First-principles data

Fe2Si3 (P-3m1) / mBEEF / density of states within about 0.4 eV of the Fermi level 0.615 states/eV per atom